{"formula": "InGaZnO₄ in a low-density amorphous state at 5.53 g/cm³", "case": "Ga atom (bonded to 4 O at 1.83 to 1.91 Å), non-defective cell, melt-quench realization 7", "xc": "r2SCAN with semicore states", "remark": "such values missed their lab check; a learned potential made the glass", "NQCC C_Q for Ga-71 [MHz]": -19.9}